First-principles data

compound  space group  case  method  remark  result
heavily nitrogen-doped 4H-SiC (P6_3mc) with 1.56% silicon-site substitution (7.6×10²⁰ cm⁻³)  -  uncharged dopants in a regular array, each on a quasi-cubic site next to 4 carbon atoms, r2SCAN lattice as before doping, mirror-only site symmetry, SOC ignored  HSE06 on r2SCAN geometries  not checked against measurements; another form is close in energy, and other methods may prefer it; the valence band edge is ill-defined  energy of the lowest minority-spin VBM-derived level relative to the undoped VBM -0.235 eV; spectral weight of the lowest-energy component of the split valence band maximum in the minority-spin channel 19 %; change in energy with doping of the next-to-lowest level split from the top of the valence band, for minority spin 0.002 eV; minority-spin spectral weight carried by the second-lowest level arising from the splitting of the valence band maximum (VBM) 49 %; shift on doping of the third-lowest level into which the valence band edge splits (minority spin) 0.517 eV; spectral weight of the third-lowest level into which the valence band edge splits (minority spin) 21 %
SiMe3(OMe) adsorbed on bare TiN(100)  -  coverage 0.86 per nm², intact  r2SCAN+rVV10  -  Bader charge on the adsorbate (net, positive for electron loss) -0.07 e; adsorption-induced work function change -0.68 eV
amorphous InGaZnO4 of low density (5.53 g/cm³)  -  Zn atom (neighbours O at 1.91, 2.01, 2.02 and 2.12 Å; H at 1.79 Å; nearest metal In at 3.04 Å; 1.79 Å from the defect) at interstitial H (charge 0; as H on metal; nearest metals Zn at 1.8 Å, Zn at 1.8 Å, Zn at 3.4 Å, Zn at 3.4 Å and Ga at 3.5 Å)  HSE06 on r2SCAN geometries  a learned potential made the glass; this form is never the stable one in HSE06  s-projected atomic spin population (PAW sphere) -0.010 electrons; p-orbital spin population in the atom's PAW sphere 0.009 electrons; spin-up minus spin-down d occupation in the atom's PAW sphere 0.058 electrons
Cu  Fm-3m, no. 225  Si-Cl complex formed by replacing two Cu atoms with one Si and one Cl, 108-site supercell, pair separation 4.53 Å, lattice-site separation 4.37 Å, 2 common host neighbors  PBEsol on rescaled r2SCAN geometries  the same calculation in r2SCAN missed its lab check on indium's pairs in Cu and Ag  binding energy (positive for attraction) -0.040 eV
wurtzite GaN alloyed with La at 8.33% of the cation sites  -  film orientation (0001), -1% biaxial strain, single quasi-random Ga44La4N48 supercell, mono-domain  r2SCAN+rVV10  this method missed its lab check  clamped-film piezoelectric coefficient d33,f along the film normal 2.26 pm/V
HBr/NiAl(110) adsorption system with a bare substrate  -  intact molecule, surface coverage 1.08 nm^-2  r2SCAN+rVV10  at best metastable, as a reacted form is lower in r2SCAN+rVV10  shortest bond from adsorbate H to surface Ni 2.12 Å; largest Br-H bond length change upon adsorption 0.056 Å
SiHBr(ads) on TaSi2(10-12) with Si termination  -  -  rev-vdW-DF2  the surface itself rearranges  shortest adsorbate-surface Si-Si bond length 2.42 Å; shortest Si–Ta bond length between adsorbate and surface 2.58 Å; shortest H–Ta bond length between adsorbate and surface 1.97 Å; r(Si–H) within the adsorbate 1.62 Å; r(Si–Br) within the adsorbate 2.24 Å
[Ga(NO3)(H2O)5]2+ cation in aqueous media  -  octahedral, singlet, ligand bound by 1 O; ligand, in any protonation state: nitrate  ωB97M-V/SMD//B3LYP-D4 with no outer waters  -  IAO charge on Ga 1.41 e; IAO charge on the NO3 ligand -0.63 e; mean IAO charge of the aqua ligands 0.25 e; most positive IAO partial charge among the hydrogen atoms 0.459 e
wurtzite CoO(0001) with 5.7 bridging OH per nm² (a model of native cobalt oxide)  -  reaction HfCl4 → HfCl3* + Cl* at a full inhibitor layer of acetic acid (bound by AcOH + OH* → C2H3O2* + H2O; 5.7 per nm²), slab cell with a surface area of 1.40 nm²  r2SCAN+rVV10  an unconfirmed saddle  transition-state Bader charge of the reacting O atom -1.28 e; transition-state Bader charge of the reacting Co atom 1.32 e; transition-state Bader charge of the reacting Hf atom 2.56 e; transition-state Bader charge of the reacting Cl atom -0.68 e
Si(100)-(2×1), with one H on each dimer atom  -  etch step (*Si)2(*SiH)Si(OH) + HF(g) → (*Si)2SiF(OH) + *SiH2 (HF breaking the Si-Si dimer bond), 1.18 nm² cell  ωB97M-V//r2SCAN+rVV10 with a CCSD(T) cluster correction  r2SCAN+rVV10 missed its lab check on barriers  activation energy from the adsorbed state 1.89 eV; transition-state energy relative to the separated reactants 1.40 eV; activation energy of the reverse reaction 2.97 eV
N2H4 on the hydroxylated (-111) facet of monoclinic-phase HfO2 bearing both terminal (2.3 nm⁻²) and bridging (2.3 nm⁻²) OH  -  intact molecule, surface coverage 0.76 nm^-2  r2SCAN+rVV10  not checked against measurements  E_ad (negative values indicate attraction to the surface) -1.75 eV
amorphous SiO2 with 4.1 OH per nm²  -  band of the O-H stretch of hydrogen-bonded OH bonded to Si (the 2nd highest in wavenumber of 3 such; one mode per cell) at the reacting site before the step O-H* + O-Hf(C5H5)(NMe2)2* → (O)2Hf(C5H5)(NMe2)* + HNMe2 (earlier: HfCp(NMe2)3 binds at O-H and loses NMe2 as HNMe2), 1.5 nm² cell  rev-vdW-DF2  one small patch, and a learned potential made the glass  average length of the bonds undergoing the stretching vibration 0.992 Å
gaseous H2O  -  name: water  PBE0-D3(BJ)//ωB97X-D3(BJ)  -  IP_vert 12.58 eV
OH-terminated m-ZrO2(001) (7.5 bridging OH nm⁻²)  -  surface O atom (bonded to H and 2 Zr; donating an H bond to O; 0.7 Å below the surface's top heavy atom; one of 4 alike)  PBEsol ΔSCF on r2SCAN+rVV10 geometries  its lab check passed, but had no case like this  O 1s binding energy (referenced to the vacuum level, calibrated to one measured line) 536.39 eV; O 1s core-level shift with respect to the substrate line 1.26 eV
fluorinated rutile TiO2(110), with 5.2 terminal F and 5.2 bridging F per nm²  -  etch step *TiF + *O + HF(g) + HF(g) → *TiF-F + *O-H + HF(g) (HF splitting its H-F bond over TiF and O, with a second HF as the proton's relay), 1.15 nm² cell  ωB97M-V//r2SCAN+rVV10  not checked against measurements; sensitive to the slab's thickness; the surface is metastable, as it has a lower form  E_coads of both molecules before reaction (negative if bound) -0.64 eV; energy change of reaction, separated reactants to products after desorption 0.74 eV; energy of reaction from the isolated reactants to the adsorbed products, without desorption 0.40 eV
amorphous Si3N4 surface with 4.3 NH2 nm⁻² and 4.3 NH nm⁻²  -  reaction N-H* + RuCpEt(CO)2 → N-RuEt(CO)2* + CpH (RuCpEt(CO)2 = dicarbonyl(cyclopentadienyl)(ethyl)ruthenium) at a full inhibitor layer of acetic acid (bound by AcOH + NH2* → C2H3O2* + NH3; 4.3 per nm²), less one molecule per cell,, 1.16 nm² supercell, gas pressure 10 Pa  transition-state theory on ωB97M-V//r2SCAN+rVV10  not checked against measurements; its edge-sharing tetrahedra may be unusually reactive; one patch of a glass that a learned potential made; the slab has a lower form; with estimated vibrations  lg(k/s⁻¹) for the reaction starting from the adsorbed state, 250 °C -13.4
W  Im-3m, no. 229  bound vacancy–boron pair, B coordinated by 5 W, vacancy formation energy included, relative to α-rhombohedral boron  r2SCAN  not checked against measurements  energy of solution ΔE_sol (ZPE not included) 2.90 eV
rutile MgF2  -  Sb substituting for Mg (Sb_Mg)  DD-RSH-CAM  the host's gap may be too wide  transition level ε(3+/+) measured from the VBM 5.76 eV; transition level ε(3+/+) measured down from the CBM 8.44 eV; transition level ε(+/0) measured from the VBM 9.81 eV; transition level ε(+/0) measured down from the CBM 4.39 eV; transition level ε(0/-) measured from the VBM 10.97 eV; transition level ε(0/-) measured down from the CBM 3.24 eV
gaseous Ti(NEtMe)4  -  name: tetrakis(ethylmethylamido)titanium  ωB97M-V without VV10//ωB97X-D3(BJ)  not checked against measurements  mean static electronic polarizability volume α′ 34.2 Å³
clean molybdenum (110) surface  -  MoCl5 adsorbed on a full inhibitor layer of trimethylamine (bound by NMe3 → C3H8N* + ½ H2; 3.3 per nm²), slab cell with a surface area of 1.54 nm²  r2SCAN+rVV10  the inhibitors move aside, over an unknown barrier  d_min(Cl_molecule–Mo_surface) 2.48 Å; shortest Mo–Mo distance between the molecule and the surface 2.65 Å; height of the precursor Mo atom above the topmost heavy atom of the undisturbed layer -1.2 Å; net Bader charge of the adsorbed molecule -2.30 e
gas-phase dissociation InH(NEtMe) → InH + NEtMe  -  -  PBE0-D3(BJ)//ωB97X-D3(BJ)  not checked against measurements  dissociation energy at 0 K 1.05 eV
O at the 22° (10 -9 -1 7)/(5 -11 6 7) asymmetric GB in hcp Ru  -  lowest-lying configuration found, 1.69 solute atoms nm⁻²  r2SCAN  not checked against measurements; the solute changed the boundary's structure  mean E_seg per solute from the lowest-energy site in bulk Ru, negative if bound -2.54 eV
wurtzite GaN alloyed with Y at 33.3% of the cation sites  -  (0001) film, equibiaxial strain -3%, one SQS realization, cell contents Ga32Y16N48  r2SCAN  the same calculation in HSE06 missed its lab check  theoretical energy band gap (counting any defect levels) 2.31 eV
amorphous InGaZnO_x (In/Ga/Zn molar ratio 4/2/3)  -  O atom (neighbours Ga at 1.88 Å (which has 4 O), In at 2.05 Å (5 O), In at 2.06 Å (5 O); 2.43 Å from the defect) at an O vacancy (charge 0; the missing O was bonded to 3 In and 1 Zn; nearest metals Zn at 1.8 Å, In at 2.1 Å, In at 2.6 Å, In at 2.7 Å and Ga at 3.1 Å), spectral broadening 1 eV, measured ZnO peak used as the energy calibration standard  LAK with a full core hole on r2SCAN geometries  not checked against measurements; a learned potential made the glass  absolute height of the 1st of 5 peaks in the oxygen K-edge absorption spectrum 0.68 Mb; O K-edge XAS intensity at the top of peak 2 of 5 (as a cross section) 0.86 Mb; oxygen K-edge X-ray absorption cross section at peak 3 of 5 0.67 Mb; O K-edge NEXAFS peak height (absolute cross section, 4th of 5 peaks) 0.65 Mb; O K-edge NEXAFS peak height (absolute cross section, 5th of 5 peaks) 0.49 Mb
gas-phase dissociative electron attachment e⁻ + CoCp(CO)2 → CoCp(CO)⁻ + CO  -  -  r2SCAN-D4//ωB97X-D3(BJ)  not checked against measurements; the double hybrid and the other functionals disagree  thermochemical onset at 0 K 0.89 eV
deposition reaction MoO2Br2 + 3 SiH4 → MoSi2 + SiBr2 + 4 H2 + 2 H2O (solid MoSi2, all other species gaseous)  -  -  r2SCAN+rVV10//rev-vdW-DF2  this method missed its lab check, putting depositions too far uphill  electronic reaction energy ΔE_r -1.32 eV; ΔG at 200 °C with each gas at 1 bar -2.77 eV; ΔG at 300 °C with each gas at 1 bar -3.10 eV; ΔG at 400 °C with each gas at 1 bar -3.45 eV
C54 TiSi2(001) / about 5 Å of melt-quenched TaN / C54 TiSi2(001) junction  -  the lowest in energy of 3 small samples, listed from the bottom up, close-packed rows parallel, with a the shortest axis and c the longest  RPBE  the same calculation in r2SCAN missed its lab check; a learned potential made the glass; the film is partly ordered; the film has reacted with the leads  minimum rigid work of separation over all cuts 3.24 J/m^2; rigid work of separation (between the lower TiSi2 and the TaN) 3.97 J/m²; rigid work of separation (between the TaN and the upper TiSi2) 3.21 J/m²
Hf(NMe2)4 adsorbed on bare hexagonal La2O3(0001)  -  coverage 0.83 per nm², intact  r2SCAN+rVV10  -  distortion energy of the surface on adsorption 0.36 eV; adsorbate preparation energy 1.23 eV; interaction energy of the deformed adsorbate and surface -4.23 eV; dispersion component of the adsorption energy from the nonlocal correlation functional -1.02 eV
wurtzite GaN  P63mc, no. 186  Ge substituting for N (Ge_N), total magnetic moment 1 μB for q = +4 and 2 μB for q = +3, metastable configuration at q = +4  HISS + one-dimensional multiphonon theory with HSE06 coupling  it has rearranged away from the named sites; one charge is never the lowest (negative U); the same atoms are lower as another defect; the spin is unsure; a lower electronic state was found; one vibration describes it poorly; the repulsion is overstated; such values missed their lab check badly, and real capture can be far faster  direct non-radiative multiphonon capture cross-section for holes at 300 K, defect initially in charge state +3 2.2e-21 cm²
an isolated pair of neutral Zr and Xe atoms  -  lowest electronic state found, spin-unrestricted  scalar-relativistic r2SCAN  -  net number of unpaired electrons at 2.2 Å 4; net number of unpaired electrons at 2.4 Å 4; net number of unpaired electrons at 2.6 Å 4; net number of unpaired electrons at 2.8 Å 4; net number of unpaired electrons at 3 Å 4; net number of unpaired electrons at 3.25 Å 4
amorphous InGaZnO_x (In/Ga/Zn molar ratio 2/1/3)  -  O atom (bonded to 2 In and 2 Ga; 3.72 Å from the defect) at an O vacancy (charge +2; the missing O was bonded to 2 In, 1 Ga and 1 Zn; nearest metals In at 2.2 Å, Ga at 2.3 Å, In at 2.3 Å, Zn at 2.9 Å and Zn at 3.4 Å)  r2SCAN  such values missed their lab check; a learned potential made the glass; includes a lasting rearrangement of the glass  electric quadrupole coupling constant C_Q of the O-17 nucleus -1.66 MHz; quadrupolar asymmetry parameter η_Q 0.86
the aqueous cleavage of the Si-H bond of Si(OSiH3)3-H (a cluster model of silicon's native oxide) by HF2⁻ with NH4⁺  -  3 further explicit waters, etchant at 1 mol/L, its parts already together, associative path  PBE0-D3(BJ)/SMD//B3LYP-D4  this method missed its lab check; the change with temperature is unreliable  log10 of the pseudo-first-order Eyring rate constant per bond in s⁻¹ at 80 °C and 1 mol/L preassociated etchant -0.1